Calculated properties

Cd₈SeTe₇ in Pmm2, at the lattice parameters of Hg₈SeTe₇ by DFT-PBEsol -> orientationally averaged effective hole mass (harmonic average) 0.128 m_e
KInCl3 in R-3 by DFT-PBEsol -> orientationally averaged effective hole mass (harmonic average) 1.375 m_e, Hill shear modulus 5.75 GPa, E_VRH 15.68 GPa, c11 32.42 GPa, c12 18.79 GPa
potassium thallium iodide (KTlI₂) in R-3m, under an applied pressure of 2 GPa by GLLB-SC -> orientationally averaged effective hole mass (harmonic average) 0.898 m_e
GaAl₄SbAs₄ in Imm2 by PBEsol+D3(BJ) -> orientationally averaged effective hole mass (harmonic average) 0.302 m_e